Computed values

A (10-10)-oriented surface of Y2PdAs2 (space group P63mc) (film 11.0 angstroms in thickness) was studied in PBEsol, where its E_surf equals 1.63 J m-2.

Within HSE06, a (110)-oriented surface of MnFeNiGa (space group F-43m) (film 6.0 angstroms in thickness) is found to have a magnetic moment per atom of 1.76 μ_B/atom.

Nb substituting for Mo in Sr2FeMoO6 (space group I4/m) (1 in 4) was studied in PBEsol, where its electronic density of states near the Fermi level (within about 0.4 eV) equals 0.203 states/eV per atom, its spin polarization ratio near the Fermi energy equals -72.68 %, its total spin moment per cell equals 17 Bohr magnetons and its largest on-site spin moment equals 3.662 Bohr magnetons.

Within HSE06, a (100)-oriented surface of HfPd2Cu (space group Pmmn) (film 9.1 angstroms in thickness) (remark: doubtful: it includes the strain energy of another functional's geometry) is found to have an E_surf of 1.65 J m-2.

As substituting for O in rhombohedral BaBiO3 (space group R-3) (1 in 18) was studied in r²SCAN (remark: doubtful: the cells may differ in a second way, such as a distortion that only some of them made, so their differences needn't come from the stated change), where its substitution energy E_sub equals 1.88 eV.

A sheet of PdV2Te6 was studied in HSE06, where its WF equals 5.07 eV.

Within PET-MAD-S 1.6 (machine-learned potential), the neutral point defect V_Rh in YRhAu2 (space group P4/mmm) (32 atoms per supercell, pure elements as reference) is found to have a formation enthalpy of 1.04 eV.

Nb2V2C3 (space group C2/m) was studied in PBEsol, where its atomic volume equals 11.2 Å3/atom.

RuRhCoAl3 (space group P3m1) was studied in PBEsol (remark: without LO-TO splitting), where its highest optical phonon frequency at Γ equals 362 cm^-1.

RuPt2CuAl8 (space group P422) was studied in HSE06, where its electronic density of states near the Fermi level (within about 0.4 eV) equals 0.344 states/eV per atom.

A neutral Sc-on-Y antisite in YSc2Pd4In (space group R-3m) (32-atom cell, from the pure elements) was studied in PET-OMat-S (machine-learned potential), where its formation enthalpy equals -0.22 eV.

ordered PbS0.2Se0.4Te0.4 (space group Imm2) was studied in PBEsol, where its lowest zone-center optical phonon frequency (negative if imaginary) equals -54.99 cm^-1.

Within PET-OMat-S (machine-learned potential), the point defect Ge_Ga (5-fold site) in La2Pt4Ga3Si (space group C222) (1-in-9 replacement) is found to have a substitution energy E_sub of -0.01 eV.

Within SevenNet-l3i5 (machine-learned potential), a (110)-oriented surface of Sc2S (space group P4/nmm) (film 10.2 angstroms in thickness) is found to have an E_surf of 0.70 J m-2.

Ca3PClIBr (space group Pmmm) was studied in PBEsol+D3(BJ), where its polycrystalline transverse sound velocity equals 2.836 km/s and its elastic Debye temperature θD equals 308.9 K.

ordered Cu2CdSiTe1.5Se2.5 (space group Cm) was studied in PET-MAD-S 1.6 (machine-learned potential), where its Hill-averaged shear modulus GH equals 17.21 GPa, its E_Hill equals 46.42 GPa, its frequency of the highest optical mode at Γ in the computed cell equals 374.9 cm^-1, its mixing energy relative to Cu2CdSiTe4 and Cu2CdSiSe4 in the Aem2 structure equals 13.00 meV atom⁻¹, its Hill-averaged Poisson ratio equals 0.348 and its longitudinal sound velocity vl (polycrystalline) equals 3.675 km/s.

Within r²SCAN+D3(BJ), a sheet of Mo3S5Te (space group Cm) (1 layer) (remark: doubtful) is found to have an E_vac − E_VBM of 5.42 eV.

Within HSE06, a (010)-oriented surface of ordered InAs0.2Sb0.8 (space group Cm) (film 6.8 angstroms in thickness) is found to have an electron affinity χ of 4.21 eV.

The point defect Bi_Te in CdZn2STe2 (space group C222) (25% Bi doping) was studied in r²SCAN, where its unit-cell edge length a equals 4.176 angstrom, its b-axis lattice constant equals 7.114 angstrom, its c equals 10.04 angstrom, its average distance from the dopant site to its 4 nearest neighbors equals 2.806 angstrom and its volume change per atom equals 0.580 %.

A neutral Mn vacancy in a sheet of MnS2 (36-atom cell) was studied in HISS, where its calculated gap between the highest occupied and lowest unoccupied levels equals 0.000 eV, its total spin moment per cell equals 29 Bohr magnetons and its largest on-site spin moment equals 3.627 Bohr magnetons.

NbV5Mo2 (space group I4/mmm) was studied in MVS, where its electronic density of states near the Fermi level (within about 0.4 eV) equals 1.290 states/eV per atom.

Within HSE06, V substituting for Sn in MgGa2SnN4 (space group I-42m) (1 in 4) (remark: doubtful: it includes the strain energy of another functional's geometry) is found to have a substitution energy E_sub of -2.48 eV.

A (100)-oriented surface of BaSiTe3 (space group P-1) (film 5.6 angstroms in thickness) was studied in PBEsol, where its E_vac − E_VBM equals 4.70 eV.

The point defect Sb_Si (site 3 of 6) in PtSi3P2 (space group P1) (1-in-24 replacement) was studied in r²SCAN, where its unit-cell edge length a equals 4.898 angstrom, its b-axis lattice constant equals 5.536 angstrom, its c equals 8.134 angstrom, its average distance from the dopant site to its 4 nearest neighbors equals 2.511 angstrom and its volume change per atom equals 1.517 %.